Computed values

[r2SCAN+rVV10] ZrAuIn in P-62m: bulk modulus K = 135 GPa
[G₀W₀@r2SCAN, before the exciton] N-melilite (Y2Si3O3N4): computed G0W0 band gap without excitonic effects = 4.83 eV
[r2SCAN meta-GGA] C11b tungsten disilicide(1 1 0) slab (remark: on (110), next to Si and W): dissociative chemisorption energy of CO2 with fragments on neighbouring sites at the r²SCAN level = -0.46 eV
[HSE06 hybrid DFT] TiW2O8 in C2/m: computed Eg^dir = 3.80 eV
[r2SCANh] Ag4SnSe5 in P1: net magnetization = 0.00 Bohr magnetons per atom
[r2SCAN+U+rVV10] alpha-MnMoO4-type CrVO4 in C2/m: crystal elongation from the Wulff construction = 1.42, flatness of the Wulff polyhedron = 1, dominant facet family's share of the equilibrium crystal shape (ECS) area = 69 %, weighted surface energy of the Wulff shape = 0.92 J/m2, 5 nm particle formation energy = -2.239 eV/atom, degree of sphericity of the equilibrium crystal habit = 0.81
[r2SCANh] β′-Mg9Si5: computed Eg^dir = 0.64 eV, mass density = 2.20 g/cm3, signed distance to the hull of all other phases (positive above) = 72 meV atom⁻¹
[HSE06, as a correction to r2SCAN] BaAlH5 in Pna21, (010) surface: ionization potential from the HSE06 hybrid functional = 5.11 eV, electron affinity (EA) from the HSE06 hybrid functional = 1.46 eV
[r2SCAN meta-GGA] La5Pt4 in C2/m, (001) surface: surface energy γ = 0.72 J/m2
[r2SCAN meta-GGA] LiCu in Fd-3m: rigidity modulus = 19 GPa, modulus of elasticity = 51 GPa
[HSE06 with spin-orbit coupling where it matters, at 300 K] Ag7AuAl8O16 in P-6m2, carriers: electrons: m*_DOS,e (HSE06) = 0.79 m0
[the study of a defect in HSE06 (with r2SCAN's lattice and size correction)] ZnAl2GeN4 in I-42m, substitutional Cr on the Zn site: depth of the defect donor level from the conduction band edge (HSE06 hybrid functional) = 1.94 eV, defect acceptor charge transition level (CTL) relative to EV from the HSE06 hybrid functional = 3.61 eV, depth of the deepest CTL from the closest band edge (HSE06 hybrid functional) = 1.94 eV
[r2SCAN+rVV10] In3GaSb4 in I-42m: enthalpy of formation = -0.20 eV/atom
[r2SCAN meta-GGA] Ta3Fe3AlSi5 in Immm: bulk modulus K = 199 GPa
[r2SCAN meta-GGA] ordered SiSe0.75S0.25(0 1 0) slab in Pmn2_1 (remark: perhaps lowered by a distortion): surface energy γ = 0.10 J/m2
[r2SCAN+rVV10] Bi3Te(0 0 1) slab in Pmm2: surface energy γ = 0.31 J/m2
[r2SCAN meta-GGA] MoGeAs in C2/m: average volume per atom = 16.9 Å3/atom
[r2SCAN+U] V2Mo2O11 in Pnma, element: O: formation energy of a surface O vacancy = 1.66 eV
[r2SCAN+rVV10] Ag2HgGeTeSe3 in Cm: net magnetization = 0.00 Bohr magnetons per atom
[r2SCAN meta-GGA] Ni3RhGe8 in Pm-3m: mass density = 7.59 g/cm3, signed distance to the hull of all other phases (positive above) = 67 meV atom⁻¹, atomization energy per atom = 4.35 eV/atom, N(EF) = 0.36 per eV per atom
[r2SCAN+rVV10] Dy3Hg4Cd in P4/mmm: weighted surface energy of the Wulff shape = 1.09 J/m2, dominant facet family's share of the equilibrium crystal shape (ECS) area = 27 %, flatness of the Wulff polyhedron = 1.055, crystal elongation from the Wulff construction = 1, degree of sphericity of the equilibrium crystal habit = 0.95, 5 nm particle formation energy = -0.293 eV/atom
[r2SCAN+rVV10] Eu3Tl2 in C2/c: mass density = 8.91 g/cm3, signed distance to the hull of all other phases (positive above) = 32 meV atom⁻¹, atomization energy per atom = 2.83 eV/atom, N(EF) = 0.83 per eV per atom
[r2SCAN meta-GGA] Sm8Pd7ZnSb16 in I-4m2: bulk modulus K = 74 GPa
[rev-vdW-DF2] Pt11SiS24 in R-3: enthalpy of formation = -0.44 eV/atom
[r2SCAN meta-GGA] HfTa3Co2 in Fmm2: rigidity modulus = 60 GPa, modulus of elasticity = 165 GPa
[r2SCAN+U] calcium-ferrite-type NaFeSnO4: average volume per atom = 11.3 Å3/atom
[DFT (PBEsol)] Nb2VC2 in C2/m: mass density = 7.24 g/cm3, signed distance to the hull of all other phases (positive above) = 43 meV atom⁻¹, N(EF) = 0.46 per eV per atom
[revTPSS] Sr2Pd6Ge in C2/m: computed band gap = 0.00 eV
[r2SCAN meta-GGA] Ta2NiGe in P2_1/m: mass density = 13.41 g/cm3, signed distance to the hull of all other phases (positive above) = 64 meV atom⁻¹, atomization energy per atom = 6.46 eV/atom, N(EF) = 0.69 per eV per atom
[r2SCAN, from the Fermi surface] LaIr3Ge2 in P6/mmm: ⟨ωp⟩ = 4.93 eV
[HSE06+D3] Sc16In15SbS48 in P1: computed band gap = 2.47 eV
[HSE06 hybrid DFT] Bi8In3Nb4SbO28 in P2/m: computed band gap = 1.61 eV